First-principles data

Within HSE, a neutral O-site vacancy (next to 2 Ga and 2 Y) in YGaO3 (space group R32) (40-atom cell) is found to have a calculated maximum gap around the Fermi energy of 2.884 eV and a calculated highest occupied to lowest unoccupied eigenvalue gap of 2.884 eV.
Within rigid-ion Morse (force field), ilmenite-type zinc metastannate(0001) (14.3 Å film) is found to have a surface energy of 0.87 J m-2.
Measurements on SiO2 (amorphous) find a mean surface energy of 0.259 J/m² (296 K, heat of solution). Within GGA-PBEsol, rutile-type silica(001) (6.7 Å film) is found to have a surface energy of 3.02 J m-2.
Within PET-OMat-S (machine-learned potential), ordered W0.5Mo0.5Si2 (space group Cmme) is found to have a volume of 13.6 Å3/atom.
A (110) film of VFe (about 10 Å thick) was studied in GGA-PBE (remark: doubtful), where its density of electronic states g(E) within roughly 0.2 eV on either side of the Fermi level equals 1.140 states/eV per atom, its spin polarization near the Fermi level equals 24.23 % and its max. atomic spin moment m_s equals 1.194 Bohr magnetons.
Within PBE+D4, ordered In0.6Al0.4As (space group Cm) is found to have a calculated maximum gap around the Fermi energy of 0.400 eV and a calculated highest occupied to lowest unoccupied eigenvalue gap of 0.400 eV.
W2MoSi6(001) (space group Fmmm) (6.8 Å film) was studied in GGA-PBE (remark: doubtful: it includes the strain energy of another functional's geometry), where its surface energy equals 2.27 J m-2.
Within PW91, neutral Sb on the Ga site in zincblende gallium antimonide (32-atom cell) is found to have a calculated highest occupied to lowest unoccupied eigenvalue gap of 0.000 eV.
Zr replacing Y (site 1 of 2) in Y3InN4 (space group R-3m) (1 in 12) was studied in r²SCAN, where its cell parameter a equals 3.422 Å, its lattice constant c equals 33.01 Å, its mean dopant-site bond length (CN = 6) equals 2.307 Å and its lattice volume change on a per-atom basis equals -1.343 %.
HfZrCl8 (space group P2) was studied in revPBE (remark: doubtful), where its electron band mass equals 7.02 m₀.
Cd2HgS2Te(11-20) (space group P3m1) (8.6 Å film) was studied in DFT-LDA, where its electron affinity equals 4.71 eV.
WNbO4(010) (space group Cmmm) (14.1 Å film) was studied in PET-MAD-S 1.6 (machine-learned potential), where its surface energy equals 1.39 J m-2.
A neutral Be-site vacancy (site 2 of 4) in CdBe4S3Se2 (space group Cm) (30-atom cell) was studied in GGA-PBEsol (remark: doubtful: the moment doesn't fit the electron count, so bands are partly filled on this k-mesh), where its total spin magnetic moment of the cell equals 0.638 Bohr magnetons and its max. atomic spin moment m_s equals 0.093 Bohr magnetons.
A neutral monovacancy (site 1 of 2) in dhcp aluminum (space group P63/mmc) (48-atom cell) was studied in GGA-PBEsol (remark: doubtful), where its density of electronic states g(E) within roughly 0.4 eV on either side of the Fermi level equals 0.427 states/eV per atom.
The (010) surface of In2GaAsSb2 (space group Imm2) (6.6 Å film) was studied in r²SCAN, where its nearest-neighbor distance averaged over all atoms equals 2.672 Å, its distance between the top and bottom atomic planes of the slab equals 4.848 Å and its shortest interatomic contact equals 2.632 Å.
Within PBE+D3, vacancy-ordered double perovskite cesium tin(IV) iodide (remark: doubtful: it includes the strain energy of another functional's geometry) is found to have a formation energy of -1.26 eV atom⁻¹.
Within DFT-LDA, GaAlO3(0001) (space group R-3) (17.9 Å film) (remark: doubtful: it includes the strain energy of another functional's geometry) is found to have a surface energy of 1.24 J m-2.
A freestanding sheet of InSb2S4Cl (space group C2/m) (1 layer) was studied in r2SCAN+D3(BJ), where its cleavage energy equals 0.45 J m-2.
Within PBE+D3(BJ), ordered In0.5Ga0.5Se0.5Te0.5 (space group R3m) is found to have a Voigt–Reuss–Hill shear modulus of 16.47 GPa, a Young's modulus (Voigt–Reuss–Hill average) of 41.09 GPa, an elastic constant C11 of 69.42 GPa and an elastic constant C12 of 19.30 GPa.
lithium scandate (space group P41212) was studied in DFT-LDA (remark: doubtful: it includes the strain energy of another functional's geometry), where its formation energy equals -3.14 eV atom⁻¹.
Cu replacing Zn (site 1 of 5) in MgZn5O6 (space group Cm) (1 in 15) was studied in r²SCAN, where its total spin magnetic moment of the cell equals 1 Bohr magnetons and its max. atomic spin moment m_s equals 0.661 Bohr magnetons.
Within GGA-PBE, a (001) film of MnO (about 11 Å thick) (remark: not the ground state) is found to have a magnetization M of 2.43 μB per atom.
The (10-10) surface of ZrAlN2 (space group P-3m1) (5.2 Å film) was studied in GGA-PBE, where its calculated band gap E_g equals 0.00 eV.
A neutral O-site vacancy in a sheet of vanadium(III) oxychloride (24-atom cell) was studied in GGA-PBEsol, where its thickness between the outermost atoms equals 4.968 Å, its average outward displacement of the defect's nearest neighbors equals -0.060 Å and its largest host-atom relaxation distance equals 0.064 Å.